{"compound": "monoclinic zirconium dioxide", "system": "v_{O}–v_{O}, charge -1, spin 1/2, on the O site with 4 Zr at a mean 2.21 Å and the O site with 4 Zr at a mean 2.21 Å, about Ci symmetry, nucleus: Zr with 6 O at 2.05 to 2.29 Å, 3.36 Å from the atom with the most spin, mean of 2 alike", "method": "r2SCAN on HSE06 geometries", "remark": "hardly checked against measurements for such a metal; much of the isotropic part may be the PAW potential's error; the isotropic part is numerically unsure by about 3 MHz; the orbital term is left out, and may be large; the isotropic part lacks core polarization; in a test radical the isotropic part was over 25% off the all-electron value", "isotropic component of the ⁹¹Zr hyperfine tensor [MHz]": 15.4}
{"compound": "ordered Hf₀.₅Zr₀.₅O₂", "space_group": "Pc", "system": "Sb_{Hf} center, polar orthorhombic phase, Hf and Zr in alternate (001) planes, charge -2, spin 1/2, about C1 symmetry, nucleus: Zr with 7 O at 2.08 to 2.29 Å, 3.33 Å from the atom with the most spin", "method": "r2SCAN on HSE06 geometries", "remark": "hardly checked against measurements for such a metal; this charge is never the stable one; a lower, rearranged state exists; much of the isotropic part may be the PAW potential's error; the isotropic part is numerically unsure by about 3 MHz; the orbital term is left out, and may be large; the isotropic part lacks core polarization; in a test radical the isotropic part was over 25% off the all-electron value", "isotropic component of the ⁹¹Zr hyperfine tensor [MHz]": 37.6}